Simulation summary

| Compound | Space group | Theory | Remark | Result |
|---|---|---|---|---|
| fcc Rh(110) deposited on SiC(110) [F-43m] | - | r2SCAN+rVV10 with HSE06 band edges | this method failed a lab check: a barrier's change between two metals on one substrate | Schottky barrier to the conduction band 0.937 eV; Schottky barrier to the valence band 1.29 eV |
| CuGa3As2Se2 | P-4m2 | r²SCAN | - | shear modulus 38 GPa; modulus of elasticity 97 GPa |
| loellingite FeAs2(101) on top of cubic BaSnO3(100) | - | r2SCAN+rVV10 with HSE06 band edges | - | barrier height for holes going from FeAs2 to BaSnO3 1.61 eV; barrier height for electrons going from BaSnO3 to FeAs2 0.350 eV |
| cubic TaN(100) grown on wurtzite-stannite Cu2ZnSiS4(110) | - | r2SCAN+rVV10 | - | minimum interfacial distance 2.56 Å; interface dipole Δ -0.953 eV |
| Y3Ge5/ZnS(001) Schottky junction | - | r²SCAN | - | interfacial energy per unit area (γ_int) -0.300 J/m² |
| P63/mmc V2AlC(0001) on P63/mmc Co(0001) | - | r2SCAN+rVV10 | - | work of separation 5.27 J/m²; minimum interfacial distance 2.35 Å; interfacial contact potential -0.135 eV |
| MgS/Cd0.25Mg0.75S on GaAs(001) | - | HSE06 + SOC | - | barrier height for electrons going from MgS to Cd0.25Mg0.75S -0.510 eV; barrier height for holes going from MgS to Cd0.25Mg0.75S -0.319 eV; theoretical band gap of MgS 4.53 eV; theoretical band gap of Cd0.25Mg0.75S 3.71 eV |
| fcc Pt(111) grown on CsCl-type NdCd(111) | - | r2SCAN+rVV10 | - | work of separation 4.01 J/m²; minimum interfacial distance 2.74 Å; interfacial contact potential 3.23 eV |
| monoclinic PbTi3O7(001) grown on cubic BeS(111)B | - | r2SCAN+rVV10 | - | work of separation 1.23 J/m²; minimum interfacial distance 1.54 Å; interface dipole Δ -2.09 eV |
| rhombohedral KPrS2(10-14) on top of cubic Ge(110) | - | r2SCAN+rVV10 with HSE06 band edges | 4f levels left out | barrier height for holes going from KPrS2 to Ge -2.28 eV; barrier height for electrons going from Ge to KPrS2 0.126 eV |
| In0.1875Al0.625Ga0.1875N/GaN heterojunction, coherently strained to (0001)-oriented Al0.3125Ga0.6875N | - | HSE06 + SOC | this method failed a lab check: barrier for holes | barrier height for holes going from In0.1875Al0.625Ga0.1875N to GaN -0.257 eV |
| Ni(111) contact to 1L WSSe (S side down) | - | r2SCAN+rVV10 | - | unrelaxed W_sep 1.21 J/m²; monolayer–substrate separation 2.09 Å; work function Φ of the contact 5.00 eV; shift of the vacuum level caused by the 2D overlayer -0.969 eV |
| NaCl-type NaH(100) on top of hexagonal CdSe(10-10) | - | r2SCAN+rVV10 with HSE06 band edges | - | barrier height for holes going from NaH to CdSe -1.15 eV; barrier height for electrons going from CdSe to NaH 2.28 eV |
| Fm-3m Ca(111) on P63/mmc InSe(0001) | - | r2SCAN+rVV10 | this method failed a lab check: work of separation | work of separation 1.92 J/m² |
| tetragonal CoPt(101) grown on tetragonal W5Si3(101) | - | r2SCAN+rVV10 | - | work of separation 4.37 J/m²; minimum interfacial distance 2.34 Å; interfacial contact potential 0.253 eV |
| cubic BaTe(100) on top of trigonal La2O3(0001) | - | r2SCAN+rVV10 with HSE06 band edges | - | barrier height for holes going from BaTe to La2O3 1.97 eV; barrier height for electrons going from La2O3 to BaTe -1.26 eV |